Computed values

Formula & Space group & Functional & Calculated band gap [eV] \\
\hline
Al3VO7 & R3m & hybrid DFT (HSE06) & 5.01 \\